Computed values

We ran DFT (PBEsol) on monoclinic Ge4 Ni1 Pd5 in Pm and found that its mean distance between the palladium site and the 11 closest atoms is 2.793 angstrom.